DFT results

vdW-DF2 predicts that PH3 on H-precovered Co(0001) at one monolayer, H in fcc hollows (coverage 1.19 × 10¹⁴ cm⁻², molecular state) has a shortest interfacial P-Co bond, adsorbate P to substrate Co of 2.35 Å.